Computed values

Compound & Case & Method & r_Al–I (forming bond) [Å] & Mayer bond order of the forming Al-I bond \\
\hline
saddle point for the gas-phase Ti(CH$_3$)I$_3$ + Al(CH$_3$)$_3$ → Ti(CH$_3$)$_2$I$_2$ + Al(CH$_3$)$_2$I ligand-exchange reaction & singlet-state reaction & ωB97X-D3(BJ) & 2.80 & 0.30 \\